Calculated properties

free pair of neutral argon and rhodium atoms, collision treated classically, repulsive wall only, lowest state found, as a function of relative translational energy; scalar-relativistic PBE0 (remark: not checked against measurements); momentum-transfer cross section at 100 eV: 3.84 Å²; momentum-transfer cross section at 300 eV: 2.38 Å²; momentum-transfer cross section at 1000 eV: 1.29 Å²; momentum-transfer cross section at 3000 eV: 0.628 Å²
non-crystalline InGaZnO₄ formed by cooling at 270 kelvin per picosecond, In atom (bonded to 5 O at 2.05 to 2.27 Å), non-defective cell, melt-quench realization 7; DFT (r2SCAN) (remark: such values missed their lab check, which had only other elements; a learned potential made the glass); indium-115 quadrupolar coupling C_Q: -193 MHz; electric-field-gradient (EFG) asymmetry η: 0.79
amorphous InGaZnO_x (In/Ga/Zn molar ratio 4/1/1), O atom (bonded to 3 In and 1 Ga; to 2 In and 1 Ga without the defect; 3.08 Å from the defect) at an O vacancy holding one H (charge +1; as H on metal; the missing O was bonded to 2 In and 1 Ga; nearest metals In at 2.0 Å, In at 2.2 Å, Ga at 2.9 Å, In at 3.3 Å and In at 3.9 Å); LAK on r²SCAN geometries (remark: such values missed their lab check; a learned potential made the glass; includes a lasting rearrangement of the glass); C_Q (e²qQ/h) of ¹⁷O: -3.27 MHz
product complex of the gas-phase ligand exchange Ru(C2H5)Cp(CO)2 + BH3 → RuHCp(CO)2 + BH2CH2CH3, singlet state; PBE0-D3(BJ)//ωB97X-D3(BJ) (remark: not checked against measurements); H − H(separated reactants) at 298 K: -121.8 kJ/mol
β-gallium sesquioxide [C2/m, monoclinic], Zr atom occupying a Ga lattice site (Zr_{Ga}), at the 4i position with 6 O nearest neighbours, average bond length 2.00 Å, with elemental reservoirs; hybrid DFT (HSE06) (remark: a hybrid suits this metal reservoir poorly; not checked against measurements); defect formation enthalpy with the Fermi energy at midgap: -4.85 eV; stable charge state q at midgap EF: 1 e; formation energy E_f of the defect with charge +1 for a Fermi level at the top of the valence band: -6.97 eV
amorphous InGaZnO_x (In/Ga/Zn molar ratio 2/1/3), 12 Ga atoms, non-defective cell, melt-quench realization 1; LAK on r²SCAN geometries (remark: such values missed their lab check; a learned potential made the glass); mean absolute ⁷¹Ga quadrupolar coupling constant C_Q over all sites: 15.1 MHz; average absolute nuclear quadrupole coupling constant (C_Q) of ⁷¹Ga for the 6 sites with 4-fold oxygen coordination: 13.3 MHz; average absolute nuclear quadrupole coupling constant (C_Q) of ⁷¹Ga for the 6 sites with 5-fold oxygen coordination: 16.9 MHz
Pt₃Ge₂ [Cmcm, orthorhombic], crystal structure from r2SCAN, cell edges a, c, b in order of increasing length; LAK; resistivity–mean free path product for transport along a, constant-λ approximation: 9.27 ×10⁻¹⁶ Ω m²; ρλ along the b axis at constant λ: 15.9 ×10⁻¹⁶ Ω m²; (ρ₀λ)_c, constant mean free path: 16.4 ×10⁻¹⁶ Ω m²; ρλ (constant λ, from direction-averaged σ): 13.0 ×10⁻¹⁶ Ω m²
platinum segregated at the Mo(001)∥TiN(001) coincidence interface, one impurity atom per 0.79 nm², near-coincidence match of 8:9 surface cells, in-plane rotation 45°, misfit accommodated by straining TiN -0.7% and -0.7%; RPBE (remark: the same calculation in r2SCAN missed its lab check; an idealized interface, with no sites tried inside the TiN); change in ideal work of separation per segregant atom, Rice-Wang thermodynamic model, segregant on the TiN fracture surface (negative if embrittling): 3.70 eV